We ran HSE06+D3(BJ) on WTiS2Se2 (P-3m1) ((0001)-plane biaxial strain: +1%, cell clamped out of plane) and found that its calculated energy gap is 0.00 eV.